Calculated properties

At the LDA level, orthorhombic Br3 Cl1 Cs2 F2 Se1 (space group Fmm2, No. 42) shows a ΔHf of -1.67 eV/atom. At the SG4 level, cubic rubidium hexafluorotantalate (space group Fm-3m, No. 225) (-1% uniaxial deformation along [001]) shows an E(ε) − E(0) of 0.576 meV per atom and a σ (uniaxial, tension positive) of -0.342 GPa. According to HISS, monoclinic Hg1 Mg1 Se3 Zn1 (space group Cm, No. 8) has a volume of 25.8 Å^3/atom. At the rSCAN level, MgZr2Rh3 (space group P4/mmm) (on the lattice of MgTi2Rh3) shows a near-Fermi-level density of states (DOS, window half-width ≈ 0.2 eV) of 0.599 states/eV per atom. According to r²SCAN, tetragonal Al1 Ti1 Y1 (space group P4/nmm, No. 129) (cell parameters taken from YHfAl) has a ρ(300 K) of 98.2 uOhm cm. According to HSE06, tetragonal Li2 O4 P1 Tl1 (space group I-42m, No. 121) has a computed VBM–CBM gap of 4.57 eV. At the vdW-DF3-opt1 level, trigonal Mg1 O2 Sr1 (space group P3121, No. 152) shows a frequency of the lowest Γ-point optical mode (negative values denote imaginary frequencies) of 56.65 cm^-1. At the HSE06 level, D022 niobium trialuminide (space group I4/mmm, No. 139) ((110)-plane biaxial strain: -2.4%) shows a volume of 15.1 Å^3/atom. At the LDA level, monoclinic Fe1 S2 Tl1 (space group C2/m, No. 12) (remark: not the ground state; doubtful) shows a near-Fermi-level density of states (DOS, window half-width ≈ 0.4 eV) of 0.601 states/eV per atom. According to PBEsol, chalcopyrite AgFeSe2 (space group I-42d, No. 122) has a magnetic moment of 0.00 Bohr magnetons per atom. At the r²SCAN level, cubic Au1 Cs2 I1 (space group Fm-3m, No. 225) shows a computed minimum direct band gap of 3.455 eV. At the SevenNet-l3i5 (machine-learned potential) level, rhombohedral Be2 Cd1 Te5 Zn2 (space group R3m, No. 160) shows a bulk modulus K of 44 GPa. According to TASK, orthorhombic zinc germanate (space group Imma, No. 74) (cell parameters taken from Zn2ZrO4) has a computed VBM–CBM gap of 2.30 eV. Experiment gives unstrained Zn2GeO4 (R-3) a band gap of 4.68 eV. At the GAM level, orthorhombic Ag5 Pt1 (space group Pmmm, No. 47) shows a ΔHf of 0.01 eV/atom. At the PET-OMAD-S (machine-learned potential) level, rhombohedral In1 Sb1 Sn2 (space group R3m, No. 160) shows a ΔHf of 0.07 eV/atom. According to LDA, hexagonal Au3 In1 Sn2 (space group P-6m2, No. 187) has a near-Fermi-level density of states (DOS, window half-width ≈ 0.2 eV) of 0.311 states/eV per atom.